DFT results

crystal & space group & method & bulk modulus B$_{0}$ [GPa] \\
\hline
FeSi-type RhSi & - & DFT-r2SCAN & 246 \\
monoclinic HgRb$_{2}$S$_{4}$Sn & C2 & r2SCAN+rVV10 & 23 \\
orthorhombic GaSSc$_{3}$ & Pnma & DFT-r2SCAN & 83 \\
monoclinic Ga$_{4}$MnO$_{8}$ & C2/m & DFT-r2SCAN & 169 \\
hexagonal As$_{2}$Ba$_{3}$P & P-62m & r2SCAN+rVV10 & 39 \\
orthorhombic As$_{2}$K$_{2}$P & Fmmm & r2SCAN+rVV10 & 19 \\
tetragonal Ca$_{4}$Cd$_{3}$Pb & I4/mmm & DFT-r2SCAN & 36 \\
cubic N$_{4}$Ta$_{3}$Zr & Pm-3m & DFT-r2SCAN & 328 \\